Computed values

At the DFT-r2SCAN level, CsRbH2I4 (I422) shows a volume of 40.8 Å³/atom.

According to r2SCAN+D3(BJ), AgAuGa₂Se₄ (I4̄, no. 82) has a volume of 24.3 Å³/atom.

According to DFT (LDA), ScBrI2 (Cm) has a volume of 37.1 Å³/atom.

According to PET-OMat-S (machine-learned potential), Pt₂CuIn (I4/mmm, no. 139) has a volume of 15.8 Å³/atom.

At the DFT-PBEsol level, BaSrF₂ (R3̄m, no. 166) (+3% equibiaxial strain in (0001)) shows a volume of 28.5 Å³/atom.

At the DFT-PBEsol level, Mg3Zn2O5 (Immm) (at 2 GPa) shows a volume of 9.4 Å³/atom.

According to TM, BaNi₂As₂ (P3̄m1, no. 164) has a volume of 20.0 Å³/atom.

According to rev-vdW-DF2, In₂Ga₂AsSb₃ (Pmm2, no. 25) (-1% equibiaxial strain in (100)) has a volume of 31.2 Å³/atom.

According to MACE-MPA-0 (machine-learned potential), InGa3Sb3As (Pmm2) has a volume of 29.7 Å³/atom.

According to DFT-r2SCAN, Co4Pd (C2/m) has a volume of 11.8 Å³/atom.

At the DFT-r2SCAN level, Ta₂NbC₃ (Amm2, no. 38) shows a volume of 11.5 Å³/atom.

According to DFT-PBEsol, KMgPCl6 (P312) (+1.2% biaxial strain in the (10-10) plane) has a volume of 27.3 Å³/atom.